Formula; Case; Method; Remark; Al 2p3/2 chemical shift referenced to the substrate's own Al 2p3/2 line [eV]
(0001)-oriented α-Al₂O₃ with its surface hydroxylated to 15.3 bridging OH per nm²; "Al atom (in CH4AlO; bonded to O and C, and to 2 O of the surface) of the adsorbed product of the step O-AlMe2* + H2O → O-AlMe(OH)* + CH4 (earlier: AlMe3 monomer binds at O-H and loses Me as CH4), coverage 0.73 per nm²"; PBEsol ΔSCF on r2SCAN+rVV10 geometries; "its lab check passed, but had no case like this; the product may have lower forms"; -0.10
clean NiAl(110) slab; "surface Al atom (bonded to 6 Ni and 4 Al, and to O of the adsorbate; level with the adsorbate-free surface's top heavy atom; one of 2 alike) beside intact adsorbed OH, coverage 1.08 per nm²"; PBEsol ΔSCF on r2SCAN+rVV10 geometries; its lab check passed, but had no case like this; 0.47
bare RuAl(110); "surface Al atom (bonded to 6 Ru and 3 Al, and to In of the adsorbate; 0.2 Å below the adsorbate-free surface's top heavy atom) beside intact adsorbed InMe3, coverage 1.00 per nm²"; PBEsol ΔSCF on r2SCAN+rVV10 geometries; "its lab check passed, but had no case like this; at best metastable, as a reacted form is lower"; -0.02
clean AlN(10-10) slab; "surface Al atom (bonded to 3 N, and to S of the adsorbate; level with the adsorbate-free surface's top heavy atom; Al-N 1.80 to 1.92 Å, Al-adsorbate S 2.54 Å) beside reacted EtSH (split into C2H5S (on Al) and H (on N)), coverage 1.08 per nm²"; PBEsol ΔSCF on r2SCAN+rVV10 geometries; "its lab check passed, but had no case like this; other products may be lower"; 0.42